First-principles data

molybdenum tin sulfide (Mo3SnS8) in Imm2 by GFN1-xTB (tight binding) (remark: doubtful: it relaxed to a cell whose proportions differ from the given one's by over 8%) -> mean atomic volume 18.1 A^3/atom